First-principles data

The etch step *Al + *OH + HCl(g) + H2O(g) → *Al-Cl + H2O(g) + H2O(g) (HCl turning OH into H2O, with H2O as the proton's relay) on (0001)-oriented α-Al₂O₃ with a hydroxylated surface containing 15.3 bridged OH groups/nm² (1.37 nm² cell) was studied in ωB97M-V//r2SCAN+rVV10 (remark: not checked against measurements), where its ΔEr from isolated reactants to desorbed products equals 0.32 eV, its final-state energy before desorption, relative to the separated reactants equals -0.71 eV and its E_des of both gaseous products equals 1.03 eV.
the reaction MoO2Br2* + B* → MoO2Br* + BBr* on Mo(321) was studied in r2SCAN+rVV10//rev-vdW-DF2 (remark: this method puts whole depositions too far uphill), where its ΔEr (each adsorbed species calculated separately) equals 0.55 eV.
Within r2SCAN+rVV10, the reaction [S]* + Si2Cl6 → Cl* + [S]Si(SiCl3)Cl2* at a full inhibitor layer of butanethiol (bound by BuSH → C4H9* + S* + ½ H2; 2.7 per nm²) on bare W(110) (1.48 nm² cell) (remark: not checked against measurements) is found to have a final-state energy with products adsorbed, relative to reactants at infinite separation of -0.07 eV.
Within optB88-vdW//rev-vdW-DF2, the reaction Al(N(CH3)2)3* → Al(N(CH3)2)2* + N(CH3)2* on Al-terminated Al3Ta(110) (remark: this method puts whole depositions too far uphill) is found to have a ΔEr (each adsorbed species calculated separately) of -0.01 eV.
the reaction H2O* → OH* + H* on Ru(0001) precovered with 11.8 O per nm² (1.02 nm² cell) was studied in r2SCAN+rVV10//rev-vdW-DF2 (remark: not checked against measurements; the layer rearranges into a higher form than its reference, and a lower one may exist), where its ΔEr (each adsorbed species calculated separately) equals 0.59 eV.
the surface reaction Al(Me-amd)(C₂H₅)(ads) → Al(Me-amd)(ads) + C₂H₅(ads) on RhAl(110) (Al/Rh termination) (Me-amd: N,N'-dimethylacetamidinate) was studied in rev-vdW-DF2 (remark: this method puts whole depositions too far uphill), where its ΔEr (each adsorbed species calculated separately) equals 0.11 eV.
The reaction SiMe3(NMe2) → SiC5H15N(H)* (in which the surface's O-H bond parts, with what it took from the surface in brackets; SiMe3(NMe2) = (dimethylamino)trimethylsilane) on non-crystalline RuO₂ skin on Ru(0001) carrying 3.8 OH groups per nm² (native oxide of ruthenium, modelled) (1.57 nm² cell) was studied in optB88-vdW//r2SCAN+rVV10 (remark: not checked against measurements; its electronic state is in doubt; one patch of a glass that a learned potential made), where its final-state energy with products adsorbed, relative to reactants at infinite separation equals -1.60 eV.
Within r2SCAN+rVV10, the reaction [C6H5S]* + Mo(CO)6 → [C6H5S]Mo(CO)5* + CO at a full inhibitor layer of benzenethiol (bound by PhSH + NH2* → C6H5S* + NH3; 3.4 per nm²) on amorphous Si3N4 with 4.3 NH2 and 4.3 NH per nm² (1.16 nm² cell) (remark: not checked against measurements; its edge-sharing tetrahedra may be unusually reactive; one patch of a glass that a learned potential made; the slab has a lower form) is found to have a final-state energy with products adsorbed, relative to reactants at infinite separation of 1.54 eV.
The etch step *TiF + *O + HF(g) + H2O(g) → *TiF-F + *O-H + H2O(g) (HF splitting its H-F bond over TiF and O, with H2O as the proton's relay) on fluorinated anatase TiO2(001), with 4.7 terminal F per nm² (1.28 nm² cell) was studied in RPBE//r2SCAN+rVV10 (remark: not checked against measurements), where its ΔEr from isolated reactants to desorbed products equals -0.31 eV, its final-state energy before desorption, relative to the separated reactants equals -0.62 eV and its product desorption energy equals 0.31 eV.
*NH₃ → *NH₂ + *H on the Co/Si-terminated CoSi(100) facet was studied in RPBE//rev-vdW-DF2 (remark: not checked against measurements), where its ΔEr (each adsorbed species calculated separately) equals 0.12 eV.
Within r2SCAN+rVV10//rev-vdW-DF2, CH₃C* → CH₂C* + H* on the Si-terminated tetragonal WSi₂(112) surface (remark: not checked against measurements; the surface itself rearranges) is found to have a ΔEr (each adsorbed species calculated separately) of 0.09 eV.
HI* → H* + I* on Si-terminated Mo₃Si(110) was studied in rev-vdW-DF2 (remark: not checked against measurements), where its ΔEr (each adsorbed species calculated separately) equals -0.98 eV.
The reaction Ge-H* + SiH3Me → Ge-SiH2Me* + H2 (SiH3Me = methylsilane) on hydrogen-passivated Si₀.₅Ge₀.₅(100)-(2×1) surface with a single H on every dimer atom (1.22 nm² cell) was studied in optB88-vdW//r2SCAN+rVV10 (remark: not checked against measurements; one random arrangement of the alloy), where its final-state energy with products adsorbed, relative to reactants at infinite separation equals -0.48 eV, its overall energy change of reaction from isolated reactants to isolated products equals -0.43 eV and its desorption energy of the gaseous by-product equals 0.05 eV.
the elementary step COH* + * → CO* + H* on CoSi₂(111) with Si termination was studied in optB88-vdW//rev-vdW-DF2 (remark: not checked against measurements), where its ΔEr (each adsorbed species calculated separately) equals -1.37 eV.
the surface reaction Ta(CH₃)₃(NH₃)Cl₂* → Ta(CH₃)₃Cl₂* + NH₃* on the N termination of ε-phase TaN(101̄1) was studied in rev-vdW-DF2 (remark: this method puts whole depositions too far uphill), where its ΔEr (each adsorbed species calculated separately) equals -1.02 eV.
breakdown of CH₂CHCHCO already adsorbed on iridium (211) into CH₂CHCH* and CO* was studied in rev-vdW-DF2 (remark: not checked against measurements), where its ΔEr (each adsorbed species calculated separately) equals -1.11 eV.
Within RPBE//r2SCAN+rVV10, the reaction N-AlMe(OiPr)* + N → N-Al(OiPr)(CH2)* + NH (hydrogen abstraction by a radical; following N-H* + AlMe2(OiPr) → N-AlMe(OiPr)* + CH4; the grafted Al is bonded to one N and one NH2 of the surface) on AlN(10-10), with one NH2 on each top Al and one H on each top N (0.93 nm² cell) (remark: not checked against measurements) is found to have a ΔE from infinitely separated reactants to infinitely separated products of 0.51 eV, a reaction energy ΔE from non-interacting reactants to adsorbed products, desorption not included of 0.54 eV and a desorption energy of the gas-phase product of -0.03 eV.
The reaction [C4H9O3P]H* + Ru(EtCp)(dmpd) → [C4H9O3P]Ru(EtCp)* + Hdmpd (Ru(EtCp)(dmpd) = (2,4-dimethylpentadienyl)(ethylcyclopentadienyl)ruthenium) at a full inhibitor layer of butylphosphonic acid (bound by BuPO3H2 + OH* → PC4H10O3* + H2O; 3.4 per nm²), less one molecule per cell, on non-crystalline SiO₂ with 4.1 surface OH groups per square nanometer (1.45 nm² cell) was studied in optB88-vdW//r2SCAN+rVV10 (remark: not checked against measurements; one patch of a glass that a learned potential made; the slab has a lower form), where its final-state energy with products adsorbed, relative to reactants at infinite separation equals -1.61 eV and its overall energy change of reaction from isolated reactants to isolated products equals 0.41 eV.
Within rev-vdW-DF2//r2SCAN+rVV10, the reaction O-H* + InCl3 → O-InCl2* + HCl (first ligand exchange) on hydroxylated rutile SnO₂(110) at terminal and bridging OH coverages of 4.7 and 4.7 per nm² (1.29 nm² cell) (remark: not checked against measurements; other bonds change too; sensitive to the slab's thickness) is found to have a reaction energy after desorption of the gaseous product, relative to the separated reactants of -0.26 eV, a product-complex energy relative to the separated reactants (products adsorbed, not yet desorbed) of -0.48 eV and a desorption energy of the gaseous product of 0.23 eV.
Within r2SCAN+rVV10//rev-vdW-DF2, the reaction Al(CH3CH(CH2)CH3)F* → Al(CH3CH(CH2)CH3)* + F* on Al/Ni-terminated NiAl(110) (remark: this method puts whole depositions too far uphill) is found to have a ΔEr (each adsorbed species calculated separately) of 0.86 eV.
the reaction HMe-amd* → Me-amd* + H* on Sc/Si-terminated ScSi(010) (axes c < a < b) (HMe-amd: N,N'-dimethylacetamidine, Me-amd: N,N'-dimethylacetamidinate) was studied in rev-vdW-DF2 (remark: not checked against measurements; the program warned about an electronic state), where its ΔEr (each adsorbed species calculated separately) equals -1.26 eV.
CCCHO(ads) → CHCC(ads) + O(ads) on the Rh(211) surface was studied in RPBE//rev-vdW-DF2 (remark: not checked against measurements), where its ΔEr (each adsorbed species calculated separately) equals -0.29 eV.
Within HSE06-D3(BJ)//r2SCAN+rVV10, the reaction H* + H* → H2(g) (recombinative desorption) at neighbouring atoms of two dimers in one row (Si-H and Si-H) on otherwise clean 2×1-reconstructed Si(001) under an in-plane strain of −3.0% (2.22 nm² cell) (remark: not checked against measurements; a state with two lone dangling bonds may have a lower, spin-polarized form) is found to have a reaction energy including product desorption of 1.72 eV, an E_rxn, adsorbed final state, no desorption of 1.61 eV and a desorption energy of the gaseous product of 0.11 eV.
Within rev-vdW-DF2//r2SCAN+rVV10, the reaction O-H* + O-Hf(NMe2)3* → (O)2Hf(NMe2)2* + HNMe2 (later ligand exchange; following O-H* + Hf(NMe2)4 → O-Hf(NMe2)3* + HNMe2; the grafted Hf is bonded to two O and one OH of the surface) on monoclinic HfO₂(001) with a bridging hydroxyl coverage of 7.6 OH/nm² (1.06 nm² cell) (remark: not checked against measurements) is found to have a reaction energy including product desorption of 0.43 eV, an E_rxn, adsorbed final state, no desorption of -0.70 eV and a desorption energy of the gaseous product of 1.13 eV.
Within RPBE//rev-vdW-DF2, the reaction of adsorbed CpTiCl3 with adsorbed AlH₃ to give adsorbed CpTiCl2 and AlH₃Cl on Al₃Ti(110) with Al termination (remark: this method puts whole depositions too far uphill) is found to have a ΔEr (each adsorbed species calculated separately) of -0.53 eV.
Within rev-vdW-DF2, the reaction C2H2* → 2 CH* on Hf/N-terminated HfN(100) (remark: not checked against measurements; the program warned about an electronic state) is found to have a ΔEr (each adsorbed species calculated separately) of 1.48 eV.
the formation of Mo(NH₂)F₅* and H* from Mo(NH₃)F₅* on the Mo/N-terminated β-Mo₂N(001) slab was studied in rev-vdW-DF2 (remark: this method puts whole depositions too far uphill), where its ΔEr (each adsorbed species calculated separately) equals 0.03 eV.
Within r2SCAN+rVV10, the reaction Si-H* + BuSH → Si-SBu* + H2 (BuSH = butanethiol) on SiC (4H polytype, (0001) surface, one H bound to each top Si) (0.98 nm² cell) (remark: not checked against measurements; on the hexagonally stacked one of this polytype's two terraces) is found to have a final-state energy with products adsorbed, relative to reactants at infinite separation of -0.52 eV, an overall energy change of reaction from isolated reactants to isolated products of -0.49 eV and a desorption energy of the gaseous by-product of 0.04 eV.
Within rev-vdW-DF2, *CH₂CCHCCH₂ → *CH₂CCHCCH + *H on the Ni/Si-terminated NiSi(111) facet (remark: not checked against measurements) is found to have a ΔEr (each adsorbed species calculated separately) of -0.17 eV.
Within r2SCAN+rVV10//rev-vdW-DF2, the reaction NiCp(NO)* → Ni(cyclo[CCHCHCHCH])(NO)* + H* on Si-terminated NiSi2(111) (remark: this method puts whole depositions too far uphill) is found to have a ΔEr (each adsorbed species calculated separately) of -0.38 eV.
Al(CH₃)₃I(ads) → Al(CH₃)₂I(ads) + CH₃(ads) on mixed-terminated (Al/Sc) Al₃Sc(111) was studied in optB88-vdW//rev-vdW-DF2 (remark: this method puts whole depositions too far uphill; an adsorbate has partly split), where its ΔEr (each adsorbed species calculated separately) equals -0.33 eV.
Within RPBE//rev-vdW-DF2, CH₂C(O)CHC(CH)O* + O* → CH₂C(O)CHC(C)O* + OH* on Co(0001) (remark: not checked against measurements) is found to have a ΔEr (each adsorbed species calculated separately) of 0.39 eV.